First-principles data

[r2SCAN with HSE06 band edges] tetragonal Cu2BeSiS4 (I-42m, #121), Al_Si defect, Δμ at the growth limit of lowest defect ΔHf: formation energy with Fermi level in mid gap = -0.12 eV
[r2SCAN+rVV10 with HSE06 band edges] orthorhombic Cu2CdGeTe2Se2 (Fmm2, #42), F_Te defect, Δμ at the growth limit of lowest defect ΔHf: formation energy with Fermi level in mid gap = 1.43 eV
[r2SCAN+rVV10 with HSE06 band edges] GeSi2As3 (C2/m), As vacancy, site 4i at 0.34 0 0.95, in the growth that favours it most (remark: further charges may be stable): formation energy with Fermi level in mid gap = 1.87 eV
[r2SCAN with HSE06 band edges] orthorhombic RbSmMo2O8 (Pbcn, #60), Ba_Rb defect, Δμ at the growth limit of lowest defect ΔHf (remark: further charges may be stable): formation energy with Fermi level in mid gap = -0.96 eV
[r2SCAN with HSE06 band edges] orthorhombic Mg2PN3 (Cmc2_1, #36), Si_N defect, 8b lattice site, (x, y, z) = (0.14, 0.2, 0.55), growth limit where this defect forms most easily: formation energy with Fermi level in mid gap = 7.43 eV
[r2SCAN with HSE06 band edges] hexagonal lanthanum sesquioxide, La_i defect, Δμ at the growth limit of lowest defect ΔHf (remark: further charges may be stable): formation energy with Fermi level in mid gap = 0.59 eV
[r2SCAN with HSE06 band edges] orthorhombic YPS (Pnma, #62), V_S defect, 4c site at fractional coordinates (0.49, 0.25, 0.69), growth optimized for forming this defect (remark: further charges may be stable): formation energy with Fermi level in mid gap = 1.51 eV
[r2SCAN with HSE06 band edges] orthorhombic LiCl·H2O (Cmcm, #63), V_Cl defect, Δμ at the growth limit of lowest defect ΔHf: formation energy with Fermi level in mid gap = 1.15 eV
[r2SCAN with HSE06 band edges] wollastonite-type calcium metagermanate, F_O defect, most favourable growth environment for this defect, position 2i, (x, y, z) = (0.23, 0.64, 0.54): formation energy with Fermi level in mid gap = 0.49 eV
[r2SCAN with HSE06 band edges] gallium monophosphide (GaP), Si_Ga defect, Δμ at the growth limit of lowest defect ΔHf: formation energy with Fermi level in mid gap = 0.31 eV
[r2SCAN with HSE06 band edges] trigonal BiGaTeO6 (P312, #149), V_Te defect, Δμ at the growth limit of lowest defect ΔHf: formation energy with Fermi level in mid gap = 5.46 eV
[r2SCAN with HSE06 band edges] LiGeSe2 (P-1), interstitial H, in the growth that favours it most (remark: further charges may be stable): formation energy with Fermi level in mid gap = 1.21 eV
[r2SCAN with HSE06 band edges] orthorhombic ordered Ba0.75Sr0.25O (Cmmm, #65), Li_Sr defect, Δμ at the growth limit of lowest defect ΔHf: formation energy with Fermi level in mid gap = 0.49 eV
[r2SCAN with HSE06 band edges] trigonal barium cadmium tantalate (Ba3CdTa2O9) (P-3m1, #164), In_Cd defect, Δμ at the growth limit of lowest defect ΔHf (remark: further charges may be stable): formation energy with Fermi level in mid gap = -0.80 eV
[r2SCAN+rVV10 with HSE06 band edges] orthorhombic BaCaMgSbP (Cmc2_1, #36), H_i defect, Δμ at the growth limit of lowest defect ΔHf: formation energy with Fermi level in mid gap = 0.95 eV
[r2SCAN+rVV10 with HSE06 band edges] alpha-GeTe (R3m), interstitial Ru, in the growth that favours it most: formation energy with Fermi level in mid gap = 2.44 eV
[r2SCAN+rVV10 with HSE06 band edges] orthorhombic Cd3SeS2 (Fdd2, #43), Se_i defect, Δμ at the growth limit of lowest defect ΔHf: formation energy with Fermi level in mid gap = 1.70 eV
[r2SCAN with HSE06 band edges] MgAgSb (I-4c2), Sr on Ag's site, site 8e at 0.28 0.28 0.25, in the growth that favours it most (remark: further charges may be stable): formation energy with Fermi level in mid gap = 2.36 eV
[r2SCAN+rVV10 with HSE06 band edges] GaTeF (Pm), O on F's site, site 1a at 0.7 0 0.79, in the growth that favours it most: formation energy with Fermi level in mid gap = 1.41 eV
[r2SCAN with HSE06 band edges] pirquitasite (AZTS) (I-4, #82), Li_Zn defect, Δμ at the growth limit of lowest defect ΔHf: formation energy with Fermi level in mid gap = 0.16 eV
[r2SCAN with HSE06 band edges] Na2MgSi5O12 clinopyroxene, P_Si defect, Wyckoff site 4g, x = 0.2, y = 0.34, z = 0.46, growth conditions minimizing the defect's E_form: formation energy with Fermi level in mid gap = 0.78 eV
[r2SCAN with HSE06 band edges] Mg3ZnO4 (Pm-3m), interstitial H, in the growth that favours it most: formation energy with Fermi level in mid gap = 2.18 eV
[r2SCAN with HSE06 band edges] monoclinic Ba2Mg3F10 (C2/m, #12), Al_Mg defect, most favourable growth environment for this defect, position 4i, (x, y, z) = (0.32, 0, 0.98): formation energy with Fermi level in mid gap = -1.51 eV
[r2SCAN+rVV10 with HSE06 band edges] tetragonal Cu2MoSe4 (P-42m, #111), V_Cu defect, Δμ at the growth limit of lowest defect ΔHf: formation energy with Fermi level in mid gap = 0.96 eV
[r2SCAN with HSE06 band edges] tetragonal YCuOSe (P4/nmm, #129), Zr_Y defect, Δμ at the growth limit of lowest defect ΔHf: formation energy with Fermi level in mid gap = 0.79 eV
[r2SCAN with HSE06 band edges] monoclinic TiSn9O20 (C2/m, #12), F_O defect, most favourable growth environment for this defect, position 4i, (x, y, z) = (0.06, 0, 0.25) (remark: further charges may be stable): formation energy with Fermi level in mid gap = -1.05 eV
[r2SCAN with HSE06 band edges] monoclinic strontium metaniobate, La_Sr defect, Δμ at the growth limit of lowest defect ΔHf (remark: further charges may be stable): formation energy with Fermi level in mid gap = -1.99 eV
[r2SCAN with HSE06 band edges] triclinic CaHfTi2O7 (P-1, #2), V_Ca defect, most favourable growth environment for this defect, position 2i, (x, y, z) = (0.0, 0.25, 0.01): formation energy with Fermi level in mid gap = 1.43 eV
[r2SCAN with HSE06 band edges] layered lithium niobite, C_O defect, Δμ at the growth limit of lowest defect ΔHf: formation energy with Fermi level in mid gap = 1.75 eV
[r2SCAN with HSE06 band edges] orthorhombic CsNbB2O6 (Pmn2_1, #31), Si_B defect, Δμ at the growth limit of lowest defect ΔHf: formation energy with Fermi level in mid gap = -0.28 eV
[r2SCAN+rVV10 with HSE06 band edges] cubic ordered GaSb0.75As0.25 (P-43m, #215), Si_Ga defect, Δμ at the growth limit of lowest defect ΔHf: formation energy with Fermi level in mid gap = 0.56 eV
[r2SCAN+rVV10 with HSE06 band edges] monoclinic GeSiSe3 (C2/m, #12), H_i defect, Δμ at the growth limit of lowest defect ΔHf: formation energy with Fermi level in mid gap = 1.44 eV